DFT results

Compound & System & Functional & Remark & Result \\
\hline
β-Si3N4(0001) (6.0 NH2/nm², 6.0 NH/nm²) & surface N atom (bonded to 2 Si, and to Hf of the adsorbate; 1.4 Å below the adsorbate-free surface's top heavy atom) beside the adsorbed product of the step Hf-N-H* + SiH2I2 → Hf-N-SiH2I* + HI (earlier: HfCl4 binds at N-H and loses Cl as HCl, then NH3 replaces the grafted group's Cl with NH2, releasing HCl (three times)), coverage 0.67 per nm² & r²SCAN ΔSCF on r²SCAN+rVV10 geometries & its lab check passed, but had no case like this; the product may have lower forms & N 1s binding energy (referenced to the vacuum level of the adsorbate-free surface, calibrated to one measured line) 399.60 eV; N 1s core-level shift with respect to the substrate line -0.82 eV; ΔBE_initial(N 1s) vs. substrate peak -0.69 eV; final-state contribution to the N 1s core-level shift relative to the substrate peak -0.13 eV \\
surface of dried amorphous SiO2, with exposed Si atoms under strain and 1.4 free OH per square nanometre & N atom (in C2H6N; bonded to 2 C, and to Si of the surface) of reacted Ta(NMe2)5 (split into C8H24N4Ta (on O) and C2H6N (on Si)), coverage 0.69 per nm² & PBEsol ΔSCF on r²SCAN+rVV10 geometries & its lab check passed, but had no case like this; one small patch, and a learned potential made the glass; the surface is metastable, as it has a lower form; other products may be lower & N 1s binding energy (referenced to the vacuum level of the adsorbate-free surface, calibrated to one measured line) 404.61 eV \\